{"formula": "reduced-density amorphous InGaZnO₄ (ρ = 5.24 g cm⁻³)", "case": "O atom (neighbours Zn at 1.84 Å (which has 3 O), Ga at 1.85 Å (4 O), Zn at 1.89 Å (3 O); 2.8 Å from the defect) at an O vacancy (charge +2; the missing O was bonded to 1 In and 3 Zn; nearest metals In at 2.2 Å, Zn at 2.3 Å, Zn at 2.4 Å, Zn at 2.5 Å and Ga at 3.6 Å)", "xc": "HSE06 on r2SCAN geometries", "remark": "such values missed their lab check; a learned potential made the glass; includes a lasting rearrangement of the glass", "quadrupole coupling C_Q of ¹⁷O [MHz]": 5.31, "field-gradient asymmetry η": 0.47}